crystal  system  theory  remark  result
surface-hydroxylated m-HfO₂(1̄11) (2.3 OH_t and 2.3 OH_br per nm²)  Cl atom (bonded to Nb; Cl-Nb 2.32 Å; one of 2 alike) of intact adsorbed NbCl5, adsorbate coverage of 0.76 per nm²  PBEsol ΔSCF on r²SCAN+rVV10 geometries  not checked against measurements; a bond of the surface opens  core-level Cl 2p3/2 binding-energy shift (relative to Cl bonded to Nb in gaseous NbCl5, a mean over 5 such atoms) -1.87 eV
pristine In₀.₅Ga₀.₅As (110) facet  Cl atom (bonded to Ga of the surface) of reacted SiCl4 (split into Cl3Si (on As) and Cl (on Ga)), adsorbate coverage of 0.69 per nm²  r²SCAN ΔSCF on r²SCAN+rVV10 geometries  not checked against measurements; the alloy is an ordered stand-in; other products may be lower  core-level Cl 2p3/2 binding-energy shift (relative to Cl bonded to Si in gaseous SiCl4) -3.94 eV; initial-state part of the Cl 2p3/2 shift (relative to Cl bonded to Si in gaseous SiCl4) -1.71 eV; final-state (screening) part of the Cl 2p3/2 shift (relative to Cl bonded to Si in gaseous SiCl4) -2.23 eV
Si(100)-(2×1), with one F on each dimer atom  Cl atom (bonded to Zr; one of 4 alike) of intact adsorbed ZrCl4, coverage 0.85 per nm²  r²SCAN ΔSCF on r²SCAN+rVV10 geometries  not checked against measurements; at best metastable, as a reacted form is lower  core-level Cl 2p3/2 binding-energy shift (relative to Cl bonded to Zr in gaseous ZrCl4) -1.14 eV; initial-state part of the Cl 2p3/2 shift (relative to Cl bonded to Zr in gaseous ZrCl4) 0.04 eV; final-state (screening) part of the Cl 2p3/2 shift (relative to Cl bonded to Zr in gaseous ZrCl4) -1.18 eV
bare zinc-blende ZnS(110)  Cl atom (bonded to Mo; one of 2 alike) of intact adsorbed MoO2Cl2, adsorbate coverage of 0.82 per nm²  r²SCAN ΔSCF on r²SCAN+rVV10 geometries  not checked against measurements; less sure, as electrons probably drifted into a level that the hole pulls down  core-level Cl 2p3/2 binding-energy shift (relative to Cl bonded to Mo in gaseous MoO2Cl2) -2.23 eV; final-state (screening) part of the Cl 2p3/2 shift (relative to Cl bonded to Mo in gaseous MoO2Cl2) -1.73 eV
α-cristobalite SiO₂(101) surface with 4.9 single silanol groups per nm²  Cl atom (in Cl3H2NTa; bonded to Ta; accepting an H bond from O; one of 3 alike) of the adsorbed product of the step O-TaCl4* + NH3 → O-TaCl3(NH2)* + HCl (earlier: TaCl5 binds at O-H and loses Cl as HCl), adsorbate coverage of 0.61 per nm²  HSE06 ΔSCF on r²SCAN+rVV10 geometries  not checked against measurements; the product may have lower forms  core-level Cl 2p3/2 binding-energy shift (relative to Cl bonded to Ta in gaseous TaCl5, a mean over 5 such atoms) -1.37 eV
a-Al₂O₃ (7.2 OH/nm²)  Cl atom (bonded to Nb; one of 5 alike) of intact adsorbed NbCl5, adsorbate coverage of 0.90 per nm²  PBEsol ΔSCF on r²SCAN+rVV10 geometries  not checked against measurements; one small patch, and a learned potential made the glass; the surface is metastable, as it has a lower form  core-level Cl 2p3/2 binding-energy shift (relative to Cl bonded to Nb in gaseous NbCl5, a mean over 5 such atoms) -1.83 eV
bare CoSi2(111), ending in a Si-Co-Si trilayer  Cl atom (in Cl3Ta; bonded to Ta, and to Co and Si of the surface) of reacted TaCl5 (split into Cl3Ta (on Co and Si), Cl (on Si) and Cl (on Co and Si)), coverage 0.91 per nm²  PBEsol ΔSCF on r²SCAN+rVV10 geometries  not checked against measurements; other products may be lower  core-level Cl 2p3/2 binding-energy shift (relative to Cl bonded to Ta in gaseous TaCl5, a mean over 5 such atoms, after adding the adsorbate-free surface's work function) -1.32 eV
structurally distorted (100)-oriented cubic TaN with a bare surface  Cl atom (bonded to Al, and to Ta of the surface) of intact adsorbed AlMe2Cl, adsorbate coverage of 0.65 per nm²  r²SCAN ΔSCF on r²SCAN+rVV10 geometries  not checked against measurements; the thin slab distorts; the surface is metastable, as it has a lower form; the slab is probably too thin, so it may be 0.4 eV off  core-level Cl 2p3/2 binding-energy shift (relative to Cl bonded to Al in gaseous AlMe2Cl, after adding the adsorbate-free surface's work function) -1.79 eV; initial-state part of the Cl 2p3/2 shift (relative to Cl bonded to Al in gaseous AlMe2Cl, after adding the adsorbate-free surface's work function) 0.50 eV; final-state (screening) part of the Cl 2p3/2 shift (relative to Cl bonded to Al in gaseous AlMe2Cl, after adding the adsorbate-free surface's work function) -2.29 eV
clean Pt(111) surface  Cl atom (in Cl2Si; bonded to Si; one of 2 alike) of reacted SiH2Cl2 (split into Cl2Si (on Pt) and 2 × H (on Pt)), adsorbate coverage of 0.94 per nm²  PBEsol ΔSCF on r²SCAN+rVV10 geometries  not checked against measurements; other products may be lower  core-level Cl 2p3/2 binding-energy shift (relative to Cl bonded to Si in gaseous SiH2Cl2, after adding the adsorbate-free surface's work function) -1.91 eV
fluorinated ZnO(101̄0) surface of wurtzite, 11.9 F per nm²  Cl atom (in Cl2HSi; bonded to Si; Cl-Si 2.03 Å) of reacted SiHCl3 (split into Cl2HSi (on O) and Cl (on Zn)), adsorbate coverage of 0.75 per nm²  PBEsol ΔSCF on r²SCAN+rVV10 geometries  not checked against measurements; the surface is metastable, as it has a lower form; other products may be lower  core-level Cl 2p3/2 binding-energy shift (relative to Cl bonded to Si in gaseous SiHCl3) -0.07 eV
clean W(110) surface  Cl atom (in Cl4Ta; bonded to Ta) of reacted TaCl5 (split into Cl4Ta (on W) and Cl (on W)), adsorbate coverage of 0.88 per nm²  PBEsol ΔSCF on r²SCAN+rVV10 geometries  not checked against measurements; other products may be lower  core-level Cl 2p3/2 binding-energy shift (relative to Cl bonded to Ta in gaseous TaCl5, a mean over 5 such atoms, after adding the adsorbate-free surface's work function) -2.56 eV